DFT results

| Formula | Symmetry | System | Functional | Remark | Result |
|---|---|---|---|---|---|
| hafnium molybdenum selenide HfMoSe4 | Cmmm, No. 65 | - | WC | - | DOS within ~0.2 eV of E_F 0.756 states/eV per atom |
| BaSrTi2O6 | P4/mmm | on the lattice of BaSrHf2O6 | DFT (PBEsol) | doubtful | hole effective mass (harmonic mean over directions) 1.232 mₑ |
| magnesium zinc oxide MgZnO2 | P3m1, No. 156 | - | DFT (PBEsol) | without LO-TO splitting | top zone-centre optical mode 535 1/cm |
| HfTiGe2 | R-3m | - | DFT (PBE) | - | DOS within ~0.2 eV of E_F 0.284 states/eV per atom; average band velocity magnitude at E_F 3.938 10⁵ m/s; Drude ħω_p (rms average over x, y and z) 2.388 eV; in-plane Drude plasma frequency 2.267 eV; c-axis Drude plasma frequency 2.613 eV; (ρλ)_avg over directions 36.92 10⁻¹⁶ Ω m² |
| Ta2NbCN2 | Pm, No. 6 | uniaxial [010] strain of +2.25% | DFT (PBEsol) | - | DOS within ~0.2 eV of E_F 0.225 states/eV per atom |
| rhombohedral BiAlO3 | R3c | at 2.5 GPa | HSE06@PBE | - | theoretical smallest direct gap 4.018 eV |
| intermetallic Fe3Ni2 | P4/mmm, No. 123 | (001) biaxial strain, ε = -2.4% | DFT (PBE) | - | a 2.436 Å; c 18.70 Å; ρ_calc 8.523 g cm⁻³; mean nearest-neighbour distance 2.436 Å; minimum first-shell coordination distance d_min of Ni 2.436 Å; first-shell Ni bond distance (max.) 2.524 Å |
| iron bromide FeBr2 | - | 2D slab | DFT (PBEsol) | - | lowest Γ-point phonon frequency excluding acoustic modes (imaginary reported as negative) 92.84 1/cm |